[r2SCAN+rVV10] Hf0.5Zr0.5O2 with the monoclinic P21/c structure, Dy acceptors on 6.25% of the cation sublattice, O-site vacancies (1.56%) providing charge compensation, stress-free, one quasi-random Hf15Zr15Dy2O63 cell (remark: not checked against measurements): tr(ε∞)/3 = 4.65
[dielectric-dependent range-separated hybrid r2SCAN] Nb on W's site in free-standing monolayer WSSe (Janus 2H) (remark: depends on the cell's size; a charge is only barely stable; such values missed their lab check): (0/+1) CTL above the VBM = 0.09 eV, (0/+1) CTL below the CBM = 2.67 eV, vacuum-referenced (+1/0) charge transition level = -6.03 eV
[DFT (PBEsol)] polar Pca2₁ HfO2 containing Ba on 3.12% of cation sites together with compensating O-site vacancies on 1.56% of O sites, clamped to the polar phase's (001) plane at +3% biaxial strain, in its own lowest orientation, one quasi-random Hf31BaO63 cell (remark: not checked against measurements): min(apc, bpc, cpc) = 4.942 Å, intermediate pseudo-cubic cell parameter = 5.171 Å, maximum pseudocubic lattice parameter = 5.406 Å
[optB88-vdW//rev-vdW-DF2] *Al(CH3)3Cl + *RuCl(CO)3 → *Ru(CH3)Cl(CO)3 + *Al(CH3)2Cl on Al-terminated RuAl(100) (remark: the same calculation in rev-vdW-DF2 missed its lab check; an adsorbate has partly split): Ea relative to separately adsorbed reactants = 1.15 eV
[transition-state theory with Eckart tunneling on PW6B95-D3(BJ)//ωB97X-D3(BJ)] gas-phase abstraction Ru(cymene)(chd) + OH → Ru(cyclo[C(C(CH3)2)CHCHC(CH3)CHCH])(chd) + H2O, chd: 1,3-cyclohexadiene, cymene: p-cymene (remark: not checked against measurements; overstated, as the saddle lies below the reactants): decadic logarithm of the reaction rate constant in cm³ per molecule per second at 100 °C in the high-pressure limit = -9.3, decadic logarithm of the reaction rate constant in cm³ per molecule per second at 200 °C in the high-pressure limit = -9.2, decadic logarithm of the reaction rate constant in cm³ per molecule per second at 300 °C in the high-pressure limit = -9.4, decadic logarithm of the reaction rate constant in cm³ per molecule per second at 400 °C in the high-pressure limit = -9.7
[r2SCAN on HSE06 geometries] monoclinic hafnium dioxide in No. 14, oxygen vacancy complexed with magnesium incorporated on the hafnium sublattice (VO–MgHf), charge -1, spin 1/2, on the O site with 3 Hf at a mean 2.08 Å, about C1 symmetry, nucleus: Hf with 6 O at 2.03 to 2.23 Å, with the most spin: local spin population from Voronoi analysis = 0.340 electrons
[DFT (PBEsol)] wurtzite AlN with Ca on 25% of the cation sites and Zr on 25% of the cation sites, stress-free, one quasi-random Al24Ca12Zr12N48 cell (remark: the same calculation in r2SCAN+rVV10 missed its lab check): ordinary component of the high-frequency dielectric tensor, E ⊥ c = 5.95, electronic contribution-only relative permittivity ε∞,33, 3 ∥ c = 6.19
[LAK on r2SCAN geometries] reduced-density amorphous InGaZnO4 (ρ = 4.75 g cm⁻³), In atom (bonded to 5 O; 3.12 Å from the defect) at interstitial H (charge +1; as a hydroxyl; nearest metals Zn at 2.3 Å, Zn at 2.4 Å, In at 2.6 Å, Zn at 2.7 Å and Ga at 2.9 Å) (remark: such values missed their lab check, which had only other elements; a learned potential made the glass): quadrupole coupling constant C_Q of ¹¹⁵In = 332 MHz